The etch step (*N)3Si(NH2) + HF(g) + HF(g) → (*N)3SiF + HF(g) + NH3(g) (HF replacing NH2, with a second HF as the proton's relay) on β-Si$_3$N$_4$(10$\bar{1}$0) slab capped with 4.5 NH$_2$/nm² and 4.5 NH/nm² (1.32 nm² slab model) was studied in HSE06-D3(BJ)//r2SCAN+rVV10 with a ωB97M-V cluster correction (remark: not checked against measurements), where its reaction energy (from the separated reactants to the separated products) equals -1.06 eV, its reaction energy (from the separated reactants to the adsorbed products, before desorption) equals -1.83 eV and its desorption energy of both gaseous products equals 0.77 eV.

Within rev-vdW-DF2, N$_2$_ads → 2 N_ads on Ru(10$\bar{1}$5) (NH precoverage = 8.9 nm⁻²) (lateral cell area: 1.35 nm²) (remark: not checked against measurements; the layer rearranges into a higher form than its reference, and a lower one may exist) is found to have a reaction energy (each species adsorbed separately) of -0.12 eV.

Within r2SCAN+rVV10, the etch step (*Si)2(*SiH)SiH + H2O2(g) → (*Si)(*SiH)SiH(OH) + *Si(OH) (H2O2 breaking the Si-Si back bond; doped with P; P in place of a subsurface Si, two bonds from the site) on (100) silicon with a 2×1 dimer reconstruction and every dimer atom singly H-terminated (1.18 nm² slab model) (remark: not checked against measurements; a state is metallic, and so sensitive to the k-mesh; for very heavy doping, and the dopant's effect is uncertain by about 0.1 eV) is found to have a reaction energy (from the separated reactants to the product) of -4.08 eV.

Within rev-vdW-DF2, the bond-breaking step AlH(CH$_3$)$_2$Cl* → AlH(CH$_3$)Cl* + CH$_3$* on the Al/Cu-terminated (101) slab of θ-CuAl$_2$ (remark: this method puts whole depositions too far uphill; a bond is so stretched that an adsorbate may be little more than its pieces) is found to have a reaction energy (each species adsorbed separately) of -0.06 eV.

Within r2SCAN+rVV10//rev-vdW-DF2, the splitting of surface-bound CH$_3$OH into surface-bound CH$_3$O and one hydrogen adatom on iridium (111) precovered with methylcyclopentadienyl at an areal density of 1.9 nm⁻² (lateral cell area: 1.61 nm²) (remark: not checked against measurements) is found to have a reaction energy (each species adsorbed separately) of -0.10 eV.

The reaction Si-O + NH3 → Si-NH2 + H-O of one molecule with one Si-O bond in low-density amorphous SiO$_2$ network (3 typical bonds, averaged) was studied in r2SCAN+rVV10 (remark: this method missed its lab check on reaction energies; the glass is a bond-switching model), where its reaction energy (from the free gas and the empty glass, negative if favourable) equals 0.87 eV.

Within r2SCAN+rVV10, the reaction Te (adatom) + As (top layer) → Te (top layer) + As (adatom) (an adatom's exchange into the top layer) on clean GaAs(110) (1.35 nm² cell) (remark: not checked against measurements) is found to have a reaction energy of 0.27 eV.

The reaction O-H* + ZrCl4 → O-ZrCl3* + HCl (first ligand exchange) on hydroxylated beta-Ga$_2$O$_3$ (010) surface with 5.8 terminal and 5.8 bridging OH groups per square nanometre (lateral cell area of 1.37 nm²) was studied in RPBE//r2SCAN+rVV10 (remark: not checked against measurements), where its reaction energy (from the separated reactants to the separated products, at the best site found) equals -0.54 eV.